Simulation summary

compound & symmetry & method & V/N [A^3/atom] \\
\hline
tetragonal Er$_{2}$GeS & I4$_{1}$/amd, tetragonal & r2SCAN & 22.5 \\